Relaxed structures from a DFT study of Ba on Al's site in ScAl7N8 (Cm)

They can include metastable forms and reference structures, such as a clean host or a free molecule. Learned potentials proposed many of the starting structures, and made any amorphous part.

A periodic cell (Al27BaN32Sc4, charge +1), relaxed in r2SCAN with forces of up to 0.37 eV/Å left:
64
Lattice="-5.0116 6.3218 5.4805 5.0116 6.3218 -5.4805 -5.0257 6.3218 -5.484" pbc="T T T"
Al 0.017 10.866 -8.224
N -0.688 9.369 -7.447
Al -2.554 9.452 -7.358
Al -2.608 15.867 -7.295
Al -2.622 12.514 -7.237
N -0.745 12.05 -6.972
Al 0.031 6.337 -5.486
N -2.954 6.362 -5.494
N -3.038 9.5 -5.493
Sc -0.056 9.534 -5.524
N 1.999 9.53 -5.511
N -3.039 12.643 -5.421
Al -4.994 15.828 -5.421
N -3.065 15.828 -5.43
Al 0.027 12.543 -5.292
Al -2.377 7.921 -4.598
Al 2.456 7.941 -4.596
N -0.493 7.839 -4.527
N -5.62 10.965 -4.498
Al -2.509 11.074 -4.51
Al -2.494 14.219 -4.544
N -5.637 14.347 -4.491
N -5.616 17.34 -4.474
N -0.644 11.102 -4.384
N 1.885 4.703 -2.764
Al 0.01 4.758 -2.772
N -2.703 7.967 -2.757
Al -4.98 14.205 -2.756
N -3.105 4.766 -2.726
Al 0.026 7.91 -2.735
N 2.001 7.864 -2.698
Al -4.989 11.128 -2.747
N -3.096 11.055 -2.709
Al 0.034 11.088 -2.691
N -3.083 14.252 -2.732
Ba -5.093 7.633 -2.538
N -0.649 12.655 -1.969
N -0.554 3.186 -1.888
N -0.543 6.319 -1.933
Al -2.524 12.656 -1.852
Al -2.456 3.174 -1.835
Al -2.402 6.304 -1.836
Al -2.352 9.541 -1.812
N -0.446 9.512 -1.774
N -5.765 9.771 -1.827
Al -7.467 12.667 -1.848
N -5.559 12.68 -1.837
Al 0.039 3.219 -0.062
N -3.043 6.329 -0.007
Sc -0.053 6.344 0.034
N -2.949 9.501 -0.022
Sc -5.023 9.551 0.042
N -3.047 12.636 -0.007
N -0.695 1.744 0.714
Al -2.475 4.721 0.944
N -5.62 7.8 0.932
Al -2.487 7.937 0.932
Al -7.502 11.114 0.934
Al -2.472 11.067 0.933
N -5.635 11.212 0.984
N -3.104 4.795 2.739
Al -5.018 7.895 2.716
N -3.122 7.882 2.724
Sc -5.017 6.349 5.415

A periodic cell (Al27BaN32Sc4, charge +3, atomic moments summing to 1.3 μB), relaxed in r2SCAN with forces of up to 0.45 eV/Å left:
64
Lattice="-5.0116 6.3218 5.4805 5.0116 6.3218 -5.4805 -5.0257 6.3218 -5.484" pbc="T T T"
Al 0.086 10.884 -8.395
N -0.709 12.484 -7.86
N -0.637 9.524 -7.433
Al -2.673 12.641 -7.36
Al -2.509 9.516 -7.344
Al -3.278 15.81 -7.313
N -0.605 13.01 -6.712
Al 0.062 6.344 -5.488
N 1.976 6.323 -5.482
N -2.929 6.353 -5.489
N -3.013 9.531 -5.488
Sc -0.007 9.569 -5.504
N 2.036 9.565 -5.507
N -3.03 12.66 -5.483
N -2.987 15.798 -5.471
Sc -4.999 6.368 -5.393
Al -4.985 15.775 -5.389
N -0.536 7.846 -4.606
Al -2.416 7.923 -4.575
Al 2.474 7.947 -4.64
Al -2.433 11.107 -4.584
N -5.631 17.243 -4.588
Al -2.468 14.2 -4.511
N -5.584 14.307 -4.466
N -5.55 10.984 -4.428
N -0.578 11.206 -4.428
Al -4.7 11.64 -2.974
N 1.9 4.741 -2.772
N -3.078 4.759 -2.765
Al 0.021 4.763 -2.787
Al -0.086 7.843 -2.843
N 1.898 7.911 -2.783
N -2.774 7.991 -2.74
Ba -5.233 8.774 -2.664
N -2.992 11.087 -2.707
Al 0.026 11.196 -2.706
Al -4.981 14.321 -2.705
N -3.082 14.252 -2.706
N -0.605 6.301 -1.994
N -0.535 3.249 -1.854
Al -2.498 6.362 -1.884
N -0.568 12.698 -1.864
Al -2.434 3.209 -1.829
Al -2.276 9.507 -1.808
N -0.297 9.501 -1.81
Al -7.463 12.674 -1.818
N -5.544 12.711 -1.823
Al -2.417 12.716 -1.786
Al 0.079 3.237 -0.097
Sc -0.088 6.347 -0.073
N -2.947 6.347 0.044
N -2.969 9.482 -0.045
Sc -5.032 9.473 0.111
Al -4.816 6.396 0.385
N -0.688 1.786 0.715
Al -7.462 11.122 0.911
Al -2.474 11.065 0.913
N -5.586 11.17 0.93
Al -2.433 4.729 0.964
Al -2.435 7.959 0.97
N -5.589 7.887 1.145
N -3.059 4.779 2.761
N -3.056 7.917 2.765
Al -4.952 7.96 2.866

A periodic cell (Al27BaN32Sc4, atomic moments summing to 0.7 μB), relaxed in r2SCAN with forces of up to 0.17 eV/Å left:
64
Lattice="-5.0116 6.3218 5.4805 5.0116 6.3218 -5.4805 -5.0257 6.3218 -5.484" pbc="T T T"
Al 0.009 10.893 -8.218
N -0.685 9.382 -7.453
Al -2.55 9.45 -7.358
Al -2.625 15.875 -7.28
Al -2.611 12.54 -7.248
N -0.751 12.082 -6.982
N -2.943 6.363 -5.494
N -3.039 9.484 -5.49
Sc -0.051 9.534 -5.529
N 1.993 9.537 -5.517
Sc -5.065 12.645 -5.43
N -3.026 12.636 -5.417
Al -4.999 15.826 -5.412
N -3.081 15.826 -5.409
Al 0.018 12.55 -5.31
Al -2.35 7.908 -4.579
Al 2.447 7.928 -4.613
N -0.466 7.839 -4.549
N -5.619 10.941 -4.488
Al -2.515 11.061 -4.505
Al -2.495 14.218 -4.541
N -5.639 14.337 -4.496
N -5.624 17.333 -4.471
N -0.65 11.102 -4.396
N 1.899 4.703 -2.762
Al 0.027 4.757 -2.764
Al -4.986 14.219 -2.757
N -3.103 4.77 -2.72
N -2.596 7.944 -2.739
Al -0.02 7.905 -2.729
N 1.982 7.877 -2.705
N -3.107 11.041 -2.703
Al -5.011 11.118 -2.722
Al 0.027 11.093 -2.704
N -3.086 14.251 -2.73
Ba -5.042 7.748 -2.589
N -0.661 12.652 -1.983
N -0.552 3.19 -1.902
N -0.51 6.292 -1.9
Al -2.454 3.176 -1.835
Al -2.374 6.309 -1.836
Al -2.333 9.524 -1.81
N -0.429 9.533 -1.763
N -5.815 9.826 -1.753
Al -7.464 12.662 -1.848
N -5.559 12.699 -1.849
Al -2.529 12.65 -1.85
Al 0.02 3.186 -0.066
N -3.04 6.324 -0.007
N -2.948 9.492 -0.023
Sc -5.033 9.558 0.05
Al -4.988 12.649 -0.015
N -3.068 12.615 -0.014
N -0.735 1.697 0.634
Al -2.476 4.716 0.946
N -5.625 7.799 0.937
Al -2.489 7.93 0.928
Al -7.499 11.115 0.939
Al -2.475 11.061 0.93
N -5.636 11.222 1.004
N -3.116 4.803 2.732
Al -5.025 7.892 2.718
N -3.125 7.88 2.725
Sc -5.019 6.335 5.405

A periodic cell (Al27BaN32Sc4, charge +2, atomic moments summing to 0.7 μB), relaxed in r2SCAN with forces of up to 0.41 eV/Å left:
64
Lattice="-5.0116 6.3218 5.4805 5.0116 6.3218 -5.4805 -5.0257 6.3218 -5.484" pbc="T T T"
Al 0.028 10.864 -8.236
Al -2.559 9.445 -7.357
N -0.691 9.381 -7.435
Al -2.648 15.877 -7.289
Al -2.604 12.508 -7.242
N -0.677 12.092 -7.004
N -2.967 6.343 -5.494
Al 0.022 6.333 -5.471
N -3.044 9.488 -5.486
Sc -0.06 9.523 -5.511
N 1.992 9.524 -5.509
N -3.025 12.63 -5.433
Al -4.999 15.816 -5.419
N -3.068 15.818 -5.434
Al 0.04 12.545 -5.29
Al -2.394 7.899 -4.641
Al 2.456 7.938 -4.606
N -0.518 7.83 -4.489
N -5.622 10.961 -4.495
Al -2.511 11.066 -4.513
Al -2.493 14.21 -4.545
N -5.637 14.34 -4.485
N -5.617 17.329 -4.483
N -0.65 11.104 -4.397
N 1.889 4.7 -2.756
Al 0.011 4.752 -2.761
Al -4.989 11.161 -2.754
Al -4.982 14.211 -2.751
N -3.099 4.738 -2.729
N -2.646 7.909 -2.735
Al 0.072 7.889 -2.726
N 2.038 7.861 -2.697
N -3.103 11.036 -2.708
Al 0.023 11.082 -2.7
N -3.088 14.237 -2.736
Ba -5.149 7.753 -2.517
N -0.658 12.643 -1.97
N -0.555 3.177 -1.886
N -0.549 6.32 -1.927
Al -2.53 12.651 -1.851
Al -2.459 3.151 -1.834
Al -2.405 6.228 -1.799
N -0.445 9.481 -1.79
Al -2.341 9.563 -1.782
N -5.798 9.828 -1.823
Al -7.479 12.661 -1.848
N -5.567 12.689 -1.82
Al 0.035 3.22 -0.069
Sc -0.02 12.666 -0.063
N -3.038 6.323 0.005
Sc -0.045 6.342 0.038
N -2.956 9.489 -0.018
N -3.053 12.635 -0.001
Sc -5.026 9.555 0.063
N -0.693 1.75 0.731
Al -2.481 4.713 0.949
N -5.62 7.801 0.929
Al -2.486 7.928 0.945
Al -7.506 11.1 0.936
Al -2.472 11.063 0.938
N -5.637 11.206 0.995
N -3.118 4.793 2.738
Al -5.022 7.887 2.718
N -3.127 7.876 2.731

A periodic cell (Al27BaN32Sc4, charge +1), relaxed in r2SCAN with forces of up to 0.14 eV/Å left:
64
Lattice="-5.0116 6.3218 5.4805 5.0116 6.3218 -5.4805 -5.0257 6.3218 -5.484" pbc="T T T"
Al 0.117 11.009 -8.267
Al -2.534 9.432 -7.359
N -0.653 9.524 -7.426
N -0.093 12.652 -7.333
Ba -2.497 12.659 -6.992
Al 0.031 6.327 -5.477
N 1.983 6.329 -5.453
Al -4.994 9.492 -5.471
N -3.042 9.532 -5.481
Sc -0.011 9.505 -5.5
N 2.054 9.541 -5.52
Al -4.995 15.807 -5.468
N -3.042 15.765 -5.484
N -3.241 12.649 -4.809
N -0.619 7.819 -4.567
Al -2.474 7.894 -4.598
Al 2.546 7.969 -4.611
N -5.604 8.004 -4.508
N -5.632 10.925 -4.46
N -0.607 11.191 -4.51
N -5.631 14.374 -4.458
N -5.603 17.295 -4.507
Al -2.484 10.998 -4.367
Al -2.485 14.3 -4.363
N 1.819 4.503 -2.924
N 1.815 8.164 -2.931
N -3.002 4.704 -2.781
Al -0.036 4.728 -2.804
Al -0.04 7.931 -2.807
Al -4.89 7.971 -2.79
N -3 7.954 -2.781
Al -5.002 11.04 -2.716
Al 0.017 11.101 -2.731
Al -5.003 14.259 -2.713
N -3.105 11.015 -2.61
N -3.106 14.286 -2.609
N -0.576 6.331 -1.974
Al -2.531 6.328 -1.897
N -5.666 9.453 -1.948
Al -7.546 9.552 -1.88
N -0.662 12.649 -1.949
N -0.529 3.15 -1.827
Al -2.417 3.197 -1.805
Al -2.417 9.461 -1.805
N -0.527 9.507 -1.826
N -5.548 12.648 -1.841
Al -2.534 12.65 -1.815
Al -7.459 12.651 -1.833
N -2.903 6.329 0.028
N -2.958 9.439 -0.04
Sc -5.024 9.47 -0.02
N -7.996 12.649 -0.028
Sc -0.027 12.649 -0.015
Al -4.823 6.328 0.08
Sc -0.238 6.328 0.066
Al -2.465 11.01 0.872
Al -7.485 11.083 0.884
N -5.63 11.158 0.914
Al -2.464 4.698 0.975
N -5.62 7.786 0.972
Al -2.464 7.96 0.976
N -3.097 4.804 2.755
Al -4.994 7.877 2.752
N -3.096 7.855 2.756

A periodic cell (Al55BaN64Sc8, charge -1), relaxed in r2SCAN with forces of up to 0.21 eV/Å left:
128
Lattice="-10.0372 -6.3218 -0.0035 10.0372 -6.3218 0.0035 0.0141 -6.3218 10.9645" pbc="T T T"
Sc -4.961 -9.51 0.015
Al 0.032 -9.49 0.023
N 1.971 -9.49 0
Sc -10.009 -6.322 0
Al -4.94 -6.322 0.011
N -2.992 -6.322 0.009
Al 5.027 -6.322 0.032
N 7.001 -6.322 0.016
Al 0.032 -3.154 0.023
N 1.97 -3.154 0.001
Sc -4.961 -3.134 0.015
Al 2.62 -11.06 0.908
Al -2.46 -10.987 0.881
Al 7.577 -7.978 0.885
Al -7.418 -7.906 0.905
Al -2.465 -7.915 0.947
Al 2.508 -7.888 0.923
N 4.359 -7.802 0.948
Al 2.507 -4.756 0.923
N 4.358 -4.842 0.947
Al -2.465 -4.728 0.947
N -0.567 -10.984 1.006
N -0.574 -8.007 0.997
N -5.543 -7.817 0.957
N -5.542 -4.827 0.956
N -0.574 -4.637 0.997
N -0.568 -1.659 1.006
N -3.255 -10.704 2.502
N 6.783 -8.261 2.507
Al 0.205 -10.995 2.716
N 2.066 -10.961 2.69
Al -9.832 -7.97 2.713
N -7.971 -8.005 2.687
Al 4.995 -7.944 2.697
Al 4.995 -4.699 2.697
Al -5.009 -7.869 2.753
Al 0.039 -7.919 2.755
N 1.947 -7.906 2.761
N -3.085 -7.818 2.753
Al -5.009 -4.775 2.752
N -3.085 -4.825 2.752
Al 0.039 -4.725 2.755
N 1.946 -4.738 2.761
N -0.622 -9.507 3.523
N -5.71 -6.322 3.528
N 4.457 -6.322 3.518
N -0.622 -3.137 3.524
Ba -2.324 -12.643 3.638
Al 2.355 -12.643 3.631
Al 7.504 -9.56 3.586
Al -2.533 -9.405 3.582
Al 2.551 -6.322 3.625
N 0.193 -12.644 3.684
Al -7.431 -9.501 3.668
N -5.553 -9.468 3.695
Al 2.606 -9.465 3.671
N 4.484 -9.498 3.698
Al -2.44 -6.322 3.67
N -0.516 -6.322 3.672
Sc 4.951 -12.644 5.463
N -7.993 -9.469 5.483
Al -4.954 -9.495 5.511
N -2.992 -9.499 5.485
Sc -0.032 -9.497 5.472
N 2.044 -9.496 5.485
Al 5.084 -9.47 5.515
N 7.045 -9.467 5.49
Sc 10.005 -9.468 5.476
N -2.977 -6.322 5.482
Al 0.062 -6.322 5.506
N 2.026 -6.322 5.495
Sc 4.924 -6.322 5.542
Al 0.246 -12.644 5.578
N 2.157 -12.644 5.599
N -3.163 -12.644 5.912
Al 7.573 -11.088 6.421
Al -7.491 -11.028 6.432
Al -2.465 -7.878 6.418
Al 2.546 -7.938 6.435
Al 2.618 -14.267 6.458
Al -2.473 -14.209 6.516
N -0.565 -14.102 6.46
N -0.564 -11.185 6.46
Al -2.473 -11.078 6.516
Al 2.618 -11.02 6.458
N -5.627 -10.929 6.5
N 4.491 -10.947 6.49
N -5.546 -8.019 6.486
N 4.411 -8.036 6.503
N -0.57 -7.803 6.466
N -0.569 -4.841 6.466
Al -4.962 -14.255 8.237
Al 0.06 -14.206 8.225
N 1.964 -14.218 8.246
Al -9.985 -11.088 8.222
N -8.083 -11.081 8.242
Al 0.06 -11.081 8.224
N 1.964 -11.07 8.246
N 6.987 -11.054 8.239
Al -4.962 -11.034 8.237
Al 5.079 -11.04 8.247
Al -4.958 -7.926 8.243
N -3.05 -7.912 8.235
Al 0.052 -7.878 8.226
N 1.954 -7.885 8.245
N -3.059 -14.273 8.298
N -3.059 -11.014 8.298
N -0.609 -12.644 9.008
N -0.605 -6.322 9.036
Al -2.394 -15.811 9.12
N -0.484 -15.81 9.128
Al 2.531 -15.806 9.133
Al -7.421 -12.644 9.13
N -5.505 -12.644 9.134
Al -2.496 -12.644 9.117
Al 2.592 -12.644 9.14
N 4.511 -12.644 9.141
Al 7.547 -12.644 9.126
N -5.624 -9.48 9.055
Al -2.395 -9.476 9.12
N -0.485 -9.478 9.128
Al 2.531 -9.482 9.133
N 4.413 -9.486 9.059
N -2.882 -15.771 10.895
N 2.024 -12.644 10.944
N -2.882 -9.516 10.895
N -7.92 -12.644 10.957
Sc -0.036 -12.644 10.958

A periodic cell (Al55BaN64Sc8, charge +1), relaxed in r2SCAN with forces of up to 0.16 eV/Å left:
128
Lattice="-10.0372 -6.3218 -0.0035 10.0372 -6.3218 0.0035 0.0141 -6.3218 10.9645" pbc="T T T"
Sc -4.995 -9.497 0.002
Al 0.027 -9.487 0.019
N 1.965 -9.498 0.004
Sc -10.023 -6.32 -0.002
N -7.955 -6.327 -0.003
Al -4.96 -6.33 0.015
N -3.009 -6.341 0.006
Al 5.026 -6.326 0.022
N 6.999 -6.338 0.026
Al 0.041 -3.163 0.024
N 1.98 -3.15 0.019
Al 7.577 -8.009 0.781
Al 2.583 -11.074 0.919
Al -2.458 -11.002 0.896
Al -7.437 -7.891 0.918
Al -2.457 -7.923 0.948
Al 2.49 -7.891 0.907
N 4.348 -7.811 0.927
Al -2.465 -4.76 0.928
Al 2.529 -4.754 0.933
N -0.577 -10.981 1.002
N -0.567 -8.003 0.996
N -5.565 -7.817 0.979
N -5.578 -4.84 0.97
N 4.398 -4.845 0.97
N -0.581 -4.638 0.997
N -0.597 -1.669 1.009
N 6.703 -8.414 2.412
N -3.176 -10.803 2.595
Al -5.017 -11.035 2.716
Al 0.137 -10.974 2.724
N 2.011 -11.023 2.728
Al -9.872 -7.978 2.709
Al 4.872 -7.984 2.681
N -8.02 -7.939 2.736
N -3.091 -4.858 2.732
Al -5.006 -4.795 2.741
Al 0.046 -4.728 2.748
Al -4.976 -7.885 2.751
N -3.067 -7.857 2.757
Al 0.053 -7.905 2.751
N 1.969 -7.911 2.758
N 1.956 -4.725 2.765
Ba -2.434 -12.943 3.508
N -0.602 -9.474 3.54
N -5.655 -6.339 3.545
N 4.479 -6.347 3.521
N -0.642 -3.137 3.525
Al 7.517 -9.66 3.615
Al -2.499 -9.427 3.621
Al 2.543 -6.318 3.635
N -0.068 -12.602 3.711
Al 2.498 -12.636 3.65
Al -7.429 -9.491 3.676
N -5.542 -9.474 3.682
Al 2.574 -9.487 3.681
N 4.462 -9.533 3.687
Al -2.422 -6.353 3.667
N -0.503 -6.314 3.67
Sc -0.008 -15.787 5.477
N 2.094 -12.639 5.548
Sc 5.004 -12.64 5.483
N -7.978 -9.469 5.482
Al -4.952 -9.48 5.515
N -2.994 -9.473 5.498
Sc -0.01 -9.477 5.488
N 2.059 -9.487 5.495
Al 5.06 -9.475 5.514
N 7.028 -9.461 5.469
N -2.949 -6.312 5.478
Al 0.065 -6.312 5.511
N 2.036 -6.315 5.496
Sc 4.938 -6.308 5.532
Al 0.18 -12.622 5.603
N -3.059 -12.616 5.793
Al 2.601 -14.253 6.449
Al 7.584 -11.081 6.429
Al -7.485 -11.028 6.437
Al -2.449 -7.864 6.427
Al 2.554 -7.924 6.44
Al -2.454 -14.217 6.505
N -0.566 -14.109 6.466
N -0.559 -11.153 6.484
Al -2.449 -11.04 6.492
Al 2.6 -11.025 6.454
N 4.474 -10.954 6.484
N -5.612 -10.933 6.489
N -5.562 -8.001 6.478
N 4.432 -8.013 6.489
N -0.561 -7.791 6.474
N -0.564 -4.823 6.465
Al -4.978 -14.248 8.241
Al 0.053 -14.202 8.237
N 1.956 -14.208 8.24
Al -9.991 -11.079 8.227
N -8.088 -11.078 8.24
Al 0.06 -11.072 8.244
N 1.961 -11.069 8.246
Al -4.975 -11.033 8.237
Al 5.068 -11.038 8.242
N 6.977 -11.044 8.237
Al -4.969 -7.919 8.238
N -3.058 -7.909 8.236
Al 0.054 -7.87 8.233
N 1.956 -7.882 8.246
N -3.072 -14.257 8.274
N -3.072 -11.03 8.269
N -0.616 -12.638 9.014
N -5.64 -9.477 9.035
N 4.404 -9.482 9.047
N -0.613 -6.314 9.04
Al -2.412 -15.806 9.129
N -0.502 -15.803 9.134
Al 2.516 -15.803 9.124
Al -7.433 -12.641 9.134
N -5.517 -12.64 9.139
Al -2.499 -12.642 9.117
Al 2.592 -12.639 9.14
N 4.511 -12.639 9.141
Al 7.542 -12.636 9.116
Al -2.406 -9.485 9.095
N -0.495 -9.469 9.142
Al 2.523 -9.477 9.132
N -2.912 -15.786 10.921
N 2.039 -12.632 10.949
N -2.925 -9.56 10.876
Sc -0.023 -12.642 10.956
Sc -4.997 -9.484 10.956

A periodic cell (Al55BaN64Sc8, charge +3, atomic moments summing to 2.8 μB), relaxed in r2SCAN:
128
Lattice="-10.0372 -6.3218 -0.0035 10.0372 -6.3218 0.0035 0.0141 -6.3218 10.9645" pbc="T T T"
Al 0.045 -9.478 0.02
N 1.978 -9.498 0.019
N -7.943 -6.322 0.004
Al -4.959 -6.322 0.023
N -3.007 -6.322 0.019
Al 5.023 -6.322 0.018
N 7.001 -6.322 0.039
Al 0.046 -3.166 0.019
N 1.978 -3.146 0.019
Al -2.433 -10.999 0.809
Al 7.605 -7.967 0.812
Al 2.601 -11.077 0.922
Al -7.436 -7.889 0.918
Al -2.447 -7.899 0.939
Al 2.518 -7.896 0.917
Al -2.447 -4.746 0.938
Al 2.519 -4.748 0.916
N -0.578 -10.981 1.004
N -0.562 -8.003 1.001
N -5.566 -7.811 0.983
N 4.389 -7.808 0.956
N -5.566 -4.833 0.983
N 4.389 -4.836 0.955
N -0.562 -4.641 1.001
N -0.577 -1.663 1.003
N -3.244 -10.684 2.518
N 6.795 -8.282 2.521
Al 0.167 -10.953 2.695
N 2.02 -11.035 2.745
Al 4.904 -7.956 2.708
N -8.017 -7.931 2.741
Al -4.983 -7.866 2.747
Al 0.066 -7.909 2.748
N -3.068 -7.833 2.748
Al -4.982 -4.778 2.746
N -3.067 -4.811 2.747
Al 0.066 -4.736 2.748
Al 4.902 -4.688 2.708
Al 0.168 -1.692 2.695
N 1.982 -7.922 2.765
N 1.982 -4.723 2.765
N -0.611 -9.494 3.542
N 4.502 -6.322 3.527
N -0.61 -3.151 3.542
N -5.626 -6.322 3.552
Al 2.529 -6.323 3.63
Ba -2.454 -12.643 3.683
N -0.036 -12.645 3.687
Al 2.546 -12.644 3.651
Al 7.561 -9.628 3.658
Al -7.437 -9.478 3.686
N -5.544 -9.455 3.686
Al 2.601 -9.489 3.689
N 4.494 -9.51 3.689
Al -2.477 -9.339 3.655
Al -2.4 -6.322 3.678
N -0.479 -6.322 3.674
Sc 0.011 -15.798 5.494
N 2.092 -12.644 5.536
N -7.969 -9.465 5.49
Al -4.968 -9.476 5.524
N -2.997 -9.499 5.49
Sc 0.011 -9.49 5.494
N 2.069 -9.501 5.494
Al 5.07 -9.489 5.527
N 7.041 -9.467 5.494
Sc -5.003 -6.322 5.486
N -2.922 -6.322 5.486
Al 0.084 -6.322 5.519
N 2.082 -6.322 5.504
Al 0.208 -12.644 5.641
Sc 4.78 -6.321 5.56
N -3.16 -12.643 5.973
Al 7.605 -11.097 6.445
Al -2.432 -7.868 6.441
Al 2.614 -14.255 6.459
N -0.58 -14.113 6.469
N -0.58 -11.175 6.468
Al -7.497 -11.012 6.461
Al 2.614 -11.032 6.459
N 4.483 -10.969 6.485
N -5.617 -10.923 6.505
N -5.555 -7.996 6.482
Al 2.541 -7.953 6.465
N 4.421 -8.042 6.508
N -0.545 -7.807 6.473
N -0.544 -4.836 6.473
Al -2.444 -14.292 6.555
Al -2.445 -10.995 6.555
Al 0.058 -14.205 8.248
N 1.956 -14.212 8.242
Al -9.986 -11.085 8.24
Al 0.058 -11.081 8.248
N 1.956 -11.076 8.241
Al 5.073 -11.045 8.246
N 6.986 -11.05 8.245
Al -4.965 -7.92 8.243
N -3.052 -7.916 8.241
Al 0.052 -7.88 8.243
Al -4.991 -14.252 8.256
N -3.083 -14.256 8.297
N -8.088 -11.078 8.255
Al -4.992 -11.035 8.257
N -3.083 -11.031 8.298
N 1.949 -7.887 8.258
N -0.62 -12.643 9.018
N -5.637 -9.472 9.043
N 4.4 -9.493 9.046
N -0.614 -6.322 9.044
Al -2.409 -15.814 9.133
N -0.503 -15.804 9.144
Al 2.521 -15.804 9.134
Al -7.434 -12.643 9.141
N -5.52 -12.643 9.147
Al -2.498 -12.643 9.142
Al 2.596 -12.643 9.139
N 4.516 -12.643 9.144
Al 7.547 -12.644 9.119
Al -2.408 -9.473 9.133
N -0.503 -9.482 9.143
Al 2.521 -9.484 9.134
N -2.919 -15.766 10.928
N -2.919 -9.522 10.928
Sc -9.983 -12.644 10.955
Sc -0.007 -12.644 10.955
N 2.057 -12.644 10.955
Sc -4.997 -9.483 10.957
Sc 5.041 -9.483 10.96

A periodic cell (Al55BaN64Sc8, atomic moments summing to 0.7 μB), relaxed in r2SCAN with forces of up to 0.12 eV/Å left:
128
Lattice="-10.0372 -6.3218 -0.0035 10.0372 -6.3218 0.0035 0.0141 -6.3218 10.9645" pbc="T T T"
Al 0.038 -9.485 0.025
N 1.975 -9.491 0.006
Sc -10.009 -6.322 0.004
Al -4.951 -6.321 0.011
N -3.003 -6.32 0.006
Al 5.025 -6.322 0.028
N 7 -6.321 0.036
Al 0.037 -3.159 0.025
N 1.975 -3.153 0.005
Sc -4.989 -3.15 -0.001
Al -2.448 -10.97 0.833
Al 7.59 -7.993 0.843
Al 2.608 -11.066 0.918
Al -7.43 -7.899 0.914
Al -2.465 -7.901 0.946
Al 2.511 -7.89 0.923
Al 2.51 -4.754 0.922
N 4.373 -4.836 0.95
Al -2.465 -4.739 0.948
N -0.579 -10.979 1.01
N -0.576 -8.005 1
N -5.555 -7.813 0.964
N 4.374 -7.805 0.952
N -5.555 -4.831 0.964
N -0.574 -4.639 1
N -0.576 -1.664 1.009
N -3.266 -10.631 2.484
N 6.78 -8.319 2.498
Al 0.184 -11.001 2.728
N 2.044 -10.979 2.704
Al -9.854 -7.966 2.726
N -7.993 -7.988 2.7
Al 4.951 -7.96 2.707
Al 4.944 -4.683 2.705
Al -5.012 -7.859 2.752
Al 0.048 -7.916 2.754
N 1.959 -7.908 2.762
N -3.089 -7.814 2.751
Al -5.01 -4.782 2.753
N -3.087 -4.83 2.753
Al 0.048 -4.729 2.755
N 1.961 -4.737 2.762
Ba -2.426 -12.626 3.481
N -0.621 -9.498 3.53
N -5.709 -6.321 3.536
N 4.476 -6.321 3.517
N -0.618 -3.148 3.532
Al 2.374 -12.644 3.643
Al 7.527 -9.604 3.62
Al -2.51 -9.357 3.617
Al 2.548 -6.323 3.634
N 0.079 -12.645 3.684
Al -7.443 -9.49 3.674
N -5.558 -9.459 3.692
Al 2.595 -9.476 3.677
N 4.479 -9.506 3.697
Al -2.435 -6.322 3.673
N -0.511 -6.323 3.673
Sc 4.962 -12.644 5.468
N -7.986 -9.473 5.487
Al -4.961 -9.489 5.517
N -3 -9.492 5.485
Sc -0.021 -9.494 5.483
N 2.05 -9.494 5.49
Al 5.078 -9.478 5.52
N 7.039 -9.477 5.49
Sc 10.016 -9.473 5.488
N -2.971 -6.323 5.484
Al 0.061 -6.323 5.511
N 2.028 -6.322 5.495
Sc 4.944 -6.323 5.543
Al 0.198 -12.645 5.568
N 2.121 -12.644 5.584
N -3.11 -12.646 5.811
Al 7.575 -11.092 6.43
Al -7.488 -11.032 6.435
Al -2.463 -7.876 6.426
Al 2.549 -7.935 6.438
Al 2.604 -14.258 6.456
Al -2.463 -14.207 6.492
N -0.564 -14.113 6.47
N -0.565 -11.175 6.468
Al -2.464 -11.083 6.492
Al 2.604 -11.03 6.456
N 4.48 -10.954 6.488
N -5.619 -10.937 6.493
N -5.557 -8.012 6.485
N 4.418 -8.03 6.496
N -0.571 -7.803 6.472
N -0.571 -4.843 6.472
Al -4.968 -14.252 8.234
Al 0.057 -14.206 8.23
N 1.96 -14.217 8.249
Al -9.989 -11.087 8.229
N -8.087 -11.082 8.242
Al 0.056 -11.082 8.229
N 1.96 -11.072 8.248
N 6.981 -11.053 8.245
Al -4.968 -11.036 8.235
Al 5.07 -11.042 8.243
Al -4.967 -7.924 8.24
N -3.057 -7.914 8.241
Al 0.048 -7.88 8.232
N 1.95 -7.884 8.246
N -3.065 -14.262 8.278
N -3.065 -11.026 8.277
N -0.612 -12.644 9.016
N -5.632 -9.482 9.044
N 4.404 -9.485 9.046
N -0.611 -6.322 9.046
Al -2.403 -15.802 9.111
N -0.493 -15.809 9.139
Al 2.524 -15.807 9.129
Al -7.428 -12.644 9.132
N -5.512 -12.644 9.134
Al -2.497 -12.644 9.115
Al 2.589 -12.644 9.14
N 4.511 -12.644 9.146
Al 7.544 -12.644 9.124
Al -2.403 -9.486 9.111
N -0.493 -9.479 9.138
Al 2.523 -9.481 9.128
N -2.909 -15.755 10.896
N -2.907 -9.53 10.896
Sc -4.978 -15.814 10.96
N -7.928 -12.644 10.961
Sc -0.027 -12.644 10.959
N 2.037 -12.644 10.951
